Computed values

TaRu₃ (Pm3̄m) by HSE06 hybrid DFT -> density of states within about 0.2 eV of the Fermi level 0.887 states/eV per atom, mean Fermi velocity 5.964 10⁵ m/s